Calculated properties

| Compound | System | Theory | ρ_calc [g cm⁻³] | Lattice repeat distance along the unique axis [angstrom] |
|---|---|---|---|---|
| solid Rh(hfac)3 | hypothetical molecular crystal isostructural with its chromium counterpart, space group P21/c, 4 formula units per primitive cell | rev-vdW-DF2 | 2.226 | 13.015 |